DFT results

amorphous InGaZnO4 of low density (4.75 g/cm³), In atom (with a share of the trapped electrons; neighbours O at 2.15, 2.19 and 2.33 Å; nearest metal In at 2.87 Å; 2.96 Å from the defect) at an O vacancy holding one H (charge -1; as H on metal; the missing O was bonded to 2 In, 1 Ga and 1 Zn; nearest metals Ga at 1.7 Å, Zn at 2.6 Å, In at 2.6 Å, In at 3.0 Å and Zn at 3.4 Å); LAK on r2SCAN geometries (remark: such values missed their lab check, which had only other elements; a learned potential made the glass; it may ionize in a larger cell; metals trap two of the electrons, and in HSE06 such forms are almost never as stable as charge +1; includes a lasting rearrangement of the glass; the sign means little, as η is near 1); ¹¹⁵In quadrupolar coupling constant C_Q 274 MHz; asymmetry parameter of the nuclear quadrupole interaction 0.99